DFT (r2SCAN) gives the aluminum-gallium pair (Al_Zr–Ga_Zr) in monoclinic zirconium oxide (P21/c, monoclinic) (net charge 0 e) a q_Bader(Zr) for one atom 4.4 Å from the defect center of 2.67 e and a q_Bader(O) for one atom 4.9 Å from the defect center of -1.34 e.